Calculated properties

We ran r2SCAN+rVV10 on RuCp2 adsorbed on Si0.5Ge0.5(100)-(2×1), with one H on each dimer atom (not dissociated, surface concentration 0.82E14 cm-2) (remark: one random arrangement of the alloy) and found that its minimum non-bonding separation of adsorbate Ru from surface H is 3.18 Å.